Calculated properties

Formula & Symmetry & System & Functional & Remark & Surface energy [J/m²] \\
\hline
LiInSe2 & R-3m & (10-10) surface, 7.9 Å film & LDA & doubtful: it includes the strain energy of another functional's geometry & 0.87 \\